DFT results

## C2N2 [Pbca]
CCSD(T) on pairs of molecules (with Hartree-Fock, MP2 and D4 for the rest) results
coupled-cluster CCSD(T) lattice energy E_latt: 35.7 kJ/mol

## S₄N₂ [P4₂nm, no. 102]
CCSD(T) on pairs of molecules (with Hartree-Fock, MP2 and D4 for the rest) results
coupled-cluster CCSD(T) lattice energy E_latt: 87.8 kJ/mol